zinc-blende GeSi, Br_{Ge}, modeled as ordered, q = +1 defects at 1E20/cm³, no phonon scattering by electrons or holes by PBEsol (partly with r2SCAN force constants) + T-matrix and Boltzmann transport (remark: the same calculation in r2SCAN missed its lab check on dopants that give free carriers; rough, as its electronic state depends on the k-points; the real, disordered material conducts heat much less well) → lattice thermal conductivity (LTC) at T = 200 K 46.0 W/m-K, lattice thermal conductivity (LTC) at T = 400 K 26.9 W/m-K, lattice thermal conductivity (LTC) at T = 600 K 20.1 W/m-K
CHC(O)CC(C)O* dissociation to CC(O)CC(C)O* + H* at the (321) surface of molybdenum by harmonic transition-state theory on r2SCAN+rVV10//rev-vdW-DF2 (remark: the same calculation in rev-vdW-DF2 missed its lab check on barriers) → lg(k_fwd/s⁻¹) at 200 °C 5.0, lg(k_fwd/s⁻¹) at 300 °C 6.4, lg(k_fwd/s⁻¹) at 400 °C 7.5, log10 of the reverse rate coefficient in s⁻¹ per surface site at 300 °C, for unit coverages of the reacting species 5.3
amorphous mixed oxide of indium, gallium and zinc in the atomic proportions 2:1:1, O atom (bonded to 2 In, 1 Ga and 1 Zn; 4.00 Å from the defect) at an O vacancy (charge +2; the missing O was bonded to 2 In and 1 Ga; nearest metals In at 2.2 Å, Ga at 2.7 Å, Zn at 2.7 Å, In at 2.7 Å and Zn at 3.0 Å) by r2SCAN (remark: not checked against measurements; a learned potential made the glass; without the cell's charged background, about 0.2 eV higher per unit of positive charge; with the core hole its sign may differ) → O 1s binding energy shift in the initial-state approximation, relative to the O mean in the pristine film -0.21 eV, change in the atom's initial-state O 1s binding energy on introducing the defect -0.07 eV
Nb₅Ge₃ [No. 140], at the r2SCAN equilibrium geometry by HSE06 → ⟨v_F⟩ 3.97 ×10⁵ m/s
amorphous Al2O3 with 7.2 OH per nm², reaction O-H* + MoOCl4 → O-MoOCl3* + HCl at a full inhibitor layer of butylphosphonic acid (bound by BuPO3H2 + OH* → PC4H10O3* + H2O; 5.4 per nm²), 1.11 nm² cell, gas at 10 Pa by transition-state theory on r2SCAN+rVV10 (remark: not checked against measurements; from a constrained structure, not a true saddle; one patch of a glass that a learned potential made; the reference layer relaxed to a lower form; the slab has a lower form; with estimated vibrations) → log10 of the prefactor of the reaction from the adsorbed state in s⁻¹ at 400 °C 12.3, log10 of the rate constant from the adsorbed state in s⁻¹ at 400 °C -54.1
the gas-phase reaction PH2(hmds) → PH + SiMe3(NHSiMe3), hmds: bis(trimethylsilyl)amido by ωB97M(2)//PBE0-D3(BJ) (remark: not checked against measurements; the products need a change of spin) → enthalpy of activation at 298 K (one step) 227.2 kJ mol⁻¹
beta-Ga2O3 [C2/m], Al on Ga's site, tetrahedral Ga site, neutral, 1e20 defects/cm³, averaged over directions by PBEsol (partly with r2SCAN force constants) + T-matrix and Boltzmann transport (remark: the same calculation in r2SCAN missed its lab check; probably a little high, from the phonon mesh) → reduction in lattice thermal conductivity at 300 K 4.2 %, defect contribution to the thermal resistivity at 300 K 2.6 m K/kW
amorphous mixed oxide of indium, gallium and zinc in the atomic proportions 5:1:6, O atom (bonded to 1 In and 3 Zn; 3.14 Å from the defect) at interstitial H (charge -1; as H on metal; nearest metals In at 1.8 Å, Zn at 2.2 Å, Zn at 2.5 Å, Zn at 3.2 Å and In at 3.3 Å) by r2SCAN (remark: such values missed their lab check; a learned potential made the glass; usually not the lowest form at this charge) → oxygen-17 quadrupolar coupling C_Q 3.50 MHz, EFG asymmetry parameter η 0.15
α-cristobalite SiO2(101) with 4.9 single silanols per nm², C atom (in C6H18HfN3; bonded to 3 H and N; one of 6 alike) of the adsorbed product of the step O-H* + HfCp(NMe2)3 → O-Hf(NMe2)3* + CpH, coverage 0.61 per nm² by r2SCAN on r2SCAN+rVV10 geometries (remark: the product may have lower forms) → Bader atomic charge q(C) in the electronic ground state 0.37 e, net Bader charge of the core-ionized carbon atom, core-hole charge included -0.78 e, Bader electrons gained by the adsorbate upon core-hole creation (overestimates the charge transfer) 0.10, max–min spread in initial-state C 1s chemical shifts among like atoms 0.33 eV
gaseous Fe(CO)4 by r2SCAN-D4//PBE0-D3(BJ) (remark: a ground state's spin is unsure) → energy of the singlet state above the triplet state 29.1 kJ mol⁻¹
SiCl₂CH₃* dissociation to SiClCH₃* + Cl* on the NiSi(111) surface exposing both Ni and Si by r2SCAN+rVV10//rev-vdW-DF2 (remark: not checked against measurements) → ΔE of reaction with adsorbates at infinite separation -0.61 eV
AlN, Nᵢ, charge +2, spin 1/2, about C1 symmetry, nucleus: Al with 4 N at 1.82 to 1.99 Å, 2.54 Å from the atom with the most spin by DD-PBE0 on HSE06 geometries (remark: the isotropic part lacks core polarization) → ²⁷Al Fermi contact coupling A_iso 32.4 MHz, ²⁷Al dipolar hyperfine coupling b (A_∥ = a_iso + 2b) 5.78 MHz
amorphous mixed oxide of indium, gallium and zinc in the atomic proportions 2:1:2, In atom (with a share of the trapped electrons; neighbours O at 2.16, 2.17, 2.20 and 2.25 Å; H at 2.32 Å; nearest metal In at 2.88 Å; 2.04 Å from the defect) at an O vacancy holding one H (charge -1; as H on metal; the missing O was bonded to 2 In, 1 Ga and 1 Zn; nearest metals Zn at 1.9 Å, In at 2.0 Å, In at 2.5 Å, Ga at 2.6 Å and Zn at 3.2 Å) by r2SCAN (remark: such values missed their lab check, which had only other elements; a learned potential made the glass; metals trap two of the electrons, and in HSE06 such forms are almost never as stable as charge +1) → ¹¹⁵In nuclear quadrupole coupling constant (C_Q) 253 MHz, EFG asymmetry parameter η 0.36
Si(111) covered by 1 ML H (one per top Si atom), etch step (*Si)3SiH + H2O(g) + H2O(g) → (*Si)3Si(OH) + H2(g) + H2O(g) (H2O replacing H, with a second H2O as the proton's relay), 1.15 nm² surface cell by r2SCAN+rVV10 → zero-point energy correction to the activation barrier, relative to the adsorbed state -0.08 eV, zero-point correction to the apparent activation barrier, measured from the separated reactants 0.06 eV, zero-point-energy correction to the reactant co-adsorption energy before reaction 0.14 eV, ZPVE correction to ΔE_rxn (separated products relative to separated reactants) -0.14 eV
layered hexagonal (held flat) GaN with Mg on 4.17% of the cation sites and Ti on 4.17% of the cation sites, stress-free, one quasi-random Ga44Mg2Ti2N48 cell by PBEsol (remark: not checked against measurements) → energy above the wurtzite phase 402.9 meV per formula unit
pristine (0001) facet of Co, ordered monolayer of the alcohol C4H10O (R-OH → RO* + ½ H2, R = butyl), molecular coverage 4.76 nm⁻², 1 per periodic cell by rev-vdW-DF2 → no. of gauche bonds in tails 0 per cell, number of adsorbate–surface bonds averaged over the molecules 3 per molecule, mean d(O_mol–Co_surf) 1.99 Å